PBEsol predicts that the band of the bend of NH bonded to two Si (the higher in wavenumber of 2 such; one mode per cell) at the reacting site before the step N-H* + Ru(EtCp)(dmpd) → N-Ru(EtCp)* + Hdmpd (dmpd = 2,4-dimethylpentadienyl) on β-Si3N4(0001) with 6.0 NH2 and 6.0 NH per nm² (1.5 nm² cell) (remark: not checked against measurements; rough, from few k-points) has an infrared intensity (per cell, summed over both in-plane directions) of 190 km/mol.
HSE06 on r2SCAN geometries gives an O atom (bonded to 2 In and 1 Ga; 3.46 Å from the defect) at an O vacancy with one H 2.8 Å away (charge -1; as H on metal; the missing O was bonded to 2 In and 2 Ga; the metals nearest to the vacant site are In at 1.8 Å, Ga at 1.9 Å, In at 2.2 Å, Ga at 2.5 Å and Ga at 3.6 Å) in amorphous oxide of In and Ga in the atomic ratio 2:1 (remark: such values missed their lab check; a learned potential made the glass; metals trap two of the electrons, and in HSE06 such forms are almost never as stable as charge +1; includes a lasting rearrangement of the glass) a quadrupole coupling C_Q of ¹⁷O of 5.99 MHz.
TASK on r2SCAN geometries predicts that crystalline ZnSe (F-43m) containing 6.25 Cu_Zn impurities per hundred Zn sites (1.4×10²¹ cm⁻³) (neutral dopants on a regular lattice, r2SCAN cell of the dopant-free crystal, SOC off) (remark: not checked against measurements; its carriers are neither clearly free nor bound) has a magnetic moment per dopant of 0.93 μB, a magnetic moment on Cu of 0.29 μB and a magnetic moment on Cu's neighbors of 0.26 μB.
r2SCAN gives P on N's site next to S on N's site in wurtzite GaN [P63mc] (charge +1) (remark: such values missed their lab check) an initial-state N 1s binding-energy shift from the perfect crystal (one atom 2.9 Å from the defect's centre) of 0.47 eV, an initial-state N 1s binding-energy shift from the perfect crystal (one atom 3.6 Å from the defect's centre, the lower in value of 2 sorts there) of 0.29 eV, an initial-state N 1s binding-energy shift from the perfect crystal (mean over 2 atoms 3.6 Å from the defect's centre, the higher in value of 2 sorts there) of 0.48 eV, an initial-state N 1s binding-energy shift from the perfect crystal (one atom 4.3 Å from the defect's centre, the lower in value of 2 sorts there) of 0.26 eV, an initial-state N 1s binding-energy shift from the perfect crystal (mean over 3 atoms 4.3 Å from the defect's centre, the higher in value of 2 sorts there) of 0.45 eV and an initial-state N 1s binding-energy shift from the perfect crystal (one atom 4.9 Å from the defect's centre) of 0.41 eV.